compound & case & method & remark & result \\
\hline
a-InGaZnO (In:Ga:Zn = 2:3:1) & Ga atom (bonded to 5 O at 1.84 to 2.29 Å) (the lower in coupling of 2 such), defect-free, quenched sample 7 & HSE06 on r2SCAN geometries & such values missed their lab check; a learned potential made the glass & quadrupole coupling C_Q of ⁷¹Ga -28.2 MHz \\
amorphous Si2N2O with 1.7 NH2, 3.4 OH and 3.4 NH per nm² & O atom (bonded to C, and to Si of the surface; accepting an H bond from O) of intact adsorbed butanal, coverage 0.85 per nm² & HSE06 ΔSCF on r2SCAN+rVV10 geometries & not checked against measurements; one small patch, and a learned potential made the glass; the surface is metastable, as it has a lower form & core-level O 1s binding-energy shift (relative to O bonded to C in gaseous butanal) -1.27 eV \\
antipolar orthorhombic (Pbca) Hf0.5Zr0.5O2 with Er on 6.25% of the cation sites and compensating vacancies on 1.56% of the O sites & clamped to the polar phase's (001) plane at 0% biaxial strain, in its own lowest orientation, one quasi-random Hf15Zr15Er2O63 cell & DFT-PBEsol & not checked against measurements & shortest edge of the pseudocubic cell 5.049 Å; middle edge of the pseudocubic cell 5.073 Å; longest edge of the pseudocubic cell 5.252 Å \\
isolated Bi adatom at a close-packed step edge of Ta(110) & - & transition-state theory on RPBE with PBEsol's prefactor & the same calculation in r2SCAN+rVV10 missed its lab check on barriers & rate per path of hopping on the terrace (25 °C) 1.8e+07 s⁻¹; rate per path of hopping on the terrace (100 °C) 1.7e+08 s⁻¹; rate per path of hopping on the terrace (250 °C) 2.1e+09 s⁻¹; rate per path of hopping on the terrace (400 °C) 8.7e+09 s⁻¹ \\
Ga-vacancy defect near the interface of a pseudomorphically strained In0.5Ga0.5As epilayer on InP(001) & 8.1 Å into the In0.5Ga0.5As from interface 1, at a site bonded to 4 As & TASK & one site in one model; the defect moves or rebonds away from this site; not converged with the cell's size; the same calculation in HSE06 missed its lab check & effective correlation energy U (charge +2) -0.60 eV; effective correlation energy U (charge +1) 1.50 eV \\
In_Hf defect near the interface between amorphous HfO2 and the amorphous InGaZnO4 beneath it & 2.1 Å into the amorphous HfO2 from interface 1, at a site bonded to 7 O & DFT-HSE06 & one site in one model; this method missed its lab check & isotropic O-17 hyperfine coupling of the atom with the most spin (charge state 0) -67.6 MHz \\
reaction of Ti(NH2)F3 with NH3 to form Ti(NH2)2F2 and HF in the gas phase & - & ωB97X-D3(BJ) & - & reaction entropy at 298 K and 1 bar -7.6 J/(mol K); zero-point contribution to the reaction enthalpy -6.0 kJ/mol \\
gaseous Se(NH2)(NEt2) & name: amido(diethylamido)selenium & PBE0-D3(BJ)//ωB97X-D3(BJ) & not checked against measurements & vertical ionization energy 8.30 eV \\
α-cristobalite SiO2(101) with a single-silanol density of 4.9 nm⁻² & reaction O-SnCl3* + NH3 → O-SnCl2(NH2)* + HCl (co-reactant's ligand exchange; following O-H* + SnCl4 → O-SnCl3* + HCl; the grafted Sn is bonded to one O of the surface), 1.63 nm² cell & HSE06-D3(BJ)//r2SCAN+rVV10 with a ωB97M-V cluster correction & not checked against measurements & adsorption energy before reaction (negative if bound) -1.29 eV; reaction energy (from the separated reactants to the separated products) 0.55 eV; reaction energy (from the separated reactants to the adsorbed products, before desorption) 0.12 eV; desorption energy of the gaseous product 0.43 eV \\
amorphous gallium zinc oxide with an atomic Ga:Zn ratio of 1:1 & Zn atom (bonded to 4 O; 3.83 Å from the defect) at interstitial H (charge +1; as a hydroxyl; nearest metals Ga at 2.4 Å, Zn at 2.6 Å, Ga at 2.7 Å, Zn at 2.9 Å and Ga at 3.1 Å) & LAK on r2SCAN geometries & such values missed their lab check; a learned potential made the glass & quadrupole coupling C_Q of ⁶⁷Zn 26.8 MHz \\
CN adsorbed on Ir(100) & - & rev-vdW-DF2 & this method missed its lab check & formation energy (against CH4(g), NH3(g) and H2(g)) 1.57 eV \\
added Mg atom in a-TiB2 & relaxed from the largest voids, mean over sites & DFT-r2SCAN & this method missed its lab check; a learned potential made the glass; the glass settled further at some sites; other atoms move most in some hops; single hops understate the barrier to diffusion & barrier of the easiest single hop 4.02 eV \\